NdTbGaAlO6 (P-1), (-112) surface, against: GaN by band alignment (HSE06, as a correction to r²SCAN) (remark: 4f levels left out) -> E_CBM − E_CBM(GaN) at the HSE06 level 2.09 eV, HSE06 valence band offset (hole barrier) from GaN 1.53 eV, lower of the electron and hole barriers from GaN (HSE06, most stable facet) 1.53 eV
Sr2HfSiO6 (Fm-3m), (100) surface by band alignment (HSE06, as a correction to r²SCAN) (remark: from the mean of two faces 2.3 eV apart; about 0.9 eV less on a face of like energy) -> E_CBM − E_CBM(GaN) at the HSE06 level 3.53 eV